Simulation summary

When a neutral missing oxygen atom in Magnéli phase V5O9 (P-1, No. 2) is calculated with r²SCAN, the change of the net moment by a vacancy is 2 μB.

We ran r2SCAN+rVV10 on a neutral missing aluminum atom in cesium aluminate (Fd-3m, No. 227) and found that its change of the net moment by a vacancy is 3 μB.

When a neutral missing aluminum atom in AlCrW2O8 (P2/c, No. 13) is calculated with r2SCAN+U, the change of the net moment by a vacancy is 1 μB.

We ran r2SCAN+rVV10 on a neutral Zn vacancy in Tb2AgZn (P4/mmm) (remark: 4f moments left out) and found that its change of the net moment by a vacancy is 0.00 μB.

When a neutral Zn vacancy in chalcopyrite ZnSnAs2 (I-42d) is calculated with r²SCAN, the change of the net moment by a vacancy is 0.00 μB.

We ran r²SCAN on a neutral missing lanthanum atom in La3Pt8Ga3 (C2/m, No. 12) and found that its change of the net moment by a vacancy is 0.00 μB.

We ran r²SCAN on a neutral missing nickel atom in Sc3Ni6Sn5 (Immm, No. 71) and found that its change of the net moment by a vacancy is 0.00 μB.

When a neutral missing yttrium atom in YRhSn2 (Cmcm, No. 63) is calculated with r²SCAN, the change of the net moment by a vacancy is 0.00 μB.

We ran r²SCAN on a neutral Cu vacancy in CuCd2GaSe4 (Pmn21) and found that its change of the net moment by a vacancy is 0.00 μB.

When a neutral missing indium atom in Rh2HfIn (I4/mmm, No. 139) is calculated with r²SCAN, the change of the net moment by a vacancy is 0.00 μB.

When a neutral missing tungsten atom in Gd2W4O15 (P21/c, No. 14) is calculated with r²SCAN, the change of the net moment by a vacancy is 2 μB.

We ran PBEsol on a neutral missing titanium atom in Ti4Co4Ge7 (I4/mmm, No. 139) and found that its change of the net moment by a vacancy is 0.00 μB.

When a neutral N vacancy in PrTh4N5 (I4/m) is calculated with r²SCAN (remark: 4f moments left out), the change of the net moment by a vacancy is 0.00 μB.

When a neutral Te vacancy in Cu3GeTe4 (I-42m) is calculated with r2SCAN+rVV10, the change of the net moment by a vacancy is 0.00 μB.

When a neutral missing oxygen atom in Ba3NiRu2O9 (P63/mmc, No. 194) is calculated with r²SCAN, the change of the net moment by a vacancy is 0.00 μB.

When a neutral missing zinc atom in Ca2HgZnTe4 (I-42m, No. 121) is calculated with r²SCAN, the change of the net moment by a vacancy is 0.00 μB.